YGa3N4 (P3m1), Ge substituting for N (site 1 of 4), 6.25% Ge by GGA-PBE -> calculated highest occupied to lowest unoccupied eigenvalue gap 0.000 eV
WMoO6 (P4mm), N substituting for O (next to 1 W), 16.7% N by GGA-PBE -> calculated highest occupied to lowest unoccupied eigenvalue gap 0.000 eV
Si-XII, point defect Al_Si (site 2 of 2), 1 out of 32 by GGA-PBEsol -> calculated highest occupied to lowest unoccupied eigenvalue gap 0.000 eV
Ge₂S₃Se, point defect P_S (site 1 of 3) in a sheet, dopant: P, 8.33% by GGA-PBEsol -> calculated highest occupied to lowest unoccupied eigenvalue gap 0.000 eV
Mo₂SSe₃ (P3m1), neutral point defect V_Mo (next to 3 S and 3 Se), periodic cell with 24 atoms by HSE (remark: doubtful: the moment doesn't fit the electron count, so bands are partly filled on this k-mesh) -> calculated highest occupied to lowest unoccupied eigenvalue gap 0.000 eV, total magnetization of the cell 1.5 Bohr magnetons, largest local magnetic moment (spin contribution) 0.235 Bohr magnetons
InAs (Imm2), neutral point defect V_In, 32-atom simulation cell, +2.25% equibiaxial strain parallel to (110) by r2SCAN+rVV10 -> calculated highest occupied to lowest unoccupied eigenvalue gap 0.000 eV
Bi₅SbSeTe₅ (P3m1), neutral point defect Sbᵢ, periodic cell with 36 atoms by r2SCAN+D3(BJ) -> calculated highest occupied to lowest unoccupied eigenvalue gap 0.000 eV
Zr₃Te₂S (R32), neutral point defect V_Te, periodic cell with 24 atoms by B3LYP -> calculated highest occupied to lowest unoccupied eigenvalue gap 0.000 eV
Hf₂ZrS₃Se₃ (P3m1), point defect As_Se (site 3 of 3), 1 out of 12 by GGA-PBE -> calculated highest occupied to lowest unoccupied eigenvalue gap 0.000 eV
WMo₃S₃Se₅ (P3m1), neutral point defect V_S (site 3 of 3), periodic cell with 36 atoms by LDA -> calculated highest occupied to lowest unoccupied eigenvalue gap 0.077 eV
SiGe (P1̄), point defect Co_Si (next to 1 Ge and 3 Si), 1 out of 16 by r²SCAN -> calculated highest occupied to lowest unoccupied eigenvalue gap 0.000 eV
Ge₃Si (P3m1), point defect Sb_Si, 1 out of 9 by GFN1-xTB (tight binding) -> calculated highest occupied to lowest unoccupied eigenvalue gap 0.000 eV
ZrSnS₂Se₂ (Pm), point defect P_Se (next to 2 Sn and 1 Zr), 1 out of 8 by GGA-PBE -> calculated highest occupied to lowest unoccupied eigenvalue gap 0.000 eV
Si₄Ge₃Sn (Pmm2), neutral point defect V_Si (site 1 of 4), periodic cell with 32 atoms by PW91 -> calculated highest occupied to lowest unoccupied eigenvalue gap 0.000 eV
Pb₂ZrTiO₆ (P4mm), vanadium atom occupying a titanium lattice site, 1 out of 4 by r²SCAN -> calculated highest occupied to lowest unoccupied eigenvalue gap 1.323 eV
SnGe₁₃Si₂ (P3m1), point defect In_Ge (site 6 of 13), dopant: In, 7.69% by LDA -> calculated highest occupied to lowest unoccupied eigenvalue gap 0.000 eV
InGa₂PAs₂ (P3m1) by PBE+D3 -> calculated highest occupied to lowest unoccupied eigenvalue gap 0.062 eV
Ga₂AlBAs₄ (P3m1), point defect Cd_Al, 1 out of 9 by GGA-PBEsol -> calculated highest occupied to lowest unoccupied eigenvalue gap 0.000 eV
Ga₆As₅Bi (Cm), point defect Zn_Ga (site 2 of 6), 1 out of 18 by vdW-DF -> calculated highest occupied to lowest unoccupied eigenvalue gap 0.000 eV
BiSb3Te6, neutral Te vacancy (site 4 of 6) in a sheet, 20-atom cell by GGA-PBE -> calculated highest occupied to lowest unoccupied eigenvalue gap 0.139 eV
CdHg3SeTe3 (Pmm2) by vdW-DF-cx -> calculated highest occupied to lowest unoccupied eigenvalue gap 0.000 eV
Al₇GaP₄As₄ (Pmm2), neutral point defect As_P (next to 4 Al), periodic cell with 32 atoms by GGA-PBE -> calculated highest occupied to lowest unoccupied eigenvalue gap 1.299 eV
W₃MoS₄Se₄ (Pmm2), neutral point defect Se_W (site 3 of 3), periodic cell with 24 atoms by GFN1-xTB (tight binding) (remark: doubtful: it relaxed to a cell whose proportions differ from the given one's by over 8%) -> calculated highest occupied to lowest unoccupied eigenvalue gap 0.000 eV
hexagonal Na₃P (P6₃/mmc), point defect Ge_P, 1 out of 6 by GGA-PBEsol -> calculated highest occupied to lowest unoccupied eigenvalue gap 0.000 eV